| Formula | Symmetry | System | Method | Remark | E_f [eV] |
|---|---|---|---|---|---|
| ordered W0.875Mo0.125 | #229 | neutral tungsten monovacancy (next to 2 Mo and 6 W), 32-atom cell, Mo-rich growth conditions | SevenNet-l3i5 (machine-learned potential) | - | 3.63 |
| MgSnZn2O4 | Cm | neutral Zn vacancy (site 2 of 2), 32-atom cell, from the pure elements | PET-OMat-S+D3(BJ) (machine-learned potential) | - | 1.04 |
| BiSb2Te3 | #164 | neutral tellurium monovacancy (next to 3 Bi and 3 Sb), 48-atom supercell, elemental reference states | r2SCAN+D4 | doubtful: it includes the strain energy of another functional's geometry | 1.93 |
| pyrite-type PdN2 | - | neutral lithium interstitial, 48-atom cell, Pd-rich growth conditions | rev-vdW-DF2 | doubtful: it includes the strain energy of another functional's geometry | 0.09 |
| Nb14VSn | #123 | neutral niobium monovacancy (site 1 of 5), 32-atom supercell, elemental reference states | optB88-vdW | doubtful: it includes the strain energy of another functional's geometry | 2.20 |
| Sn4Ge4SSe7 | #6 | neutral germanium monovacancy (site 3 of 3), 32-atom supercell, elemental reference states | rVV10 | - | 1.54 |
| Sc2Ga2GeO8 | C2/m | neutral O vacancy (next to 3 Ga and 1 Sc), 26-atom cell, from the pure elements | DFT (LDA) | doubtful: it includes the strain energy of another functional's geometry | 5.27 |
| HgZn2SSe2 | #6 | neutral oxygen interstitial, 24-atom supercell, elemental reference states | DFT-PBEsol | - | -0.06 |
| BiSb5Se6Te3 | #1 | neutral selenium monovacancy (site 6 of 6), 30-atom supercell, elemental reference states | HSE06+D3(BJ) | doubtful: it includes the strain energy of another functional's geometry | 1.95 |
| YPdTl | #157 | neutral palladium on the thallium site, 27-atom supercell, elemental reference states | DFT-PBEsol | - | -0.06 |
| PtPd3Te8 | #12 | neutral platinum on the palladium site (site 2 of 2), 36-atom supercell, elemental reference states | DFT-PBEsol | - | -0.13 |
| MgLa2VO6 | #148 | neutral magnesium on the lanthanum site, 30-atom supercell, elemental reference states | DFT-PBEsol | - | 3.14 |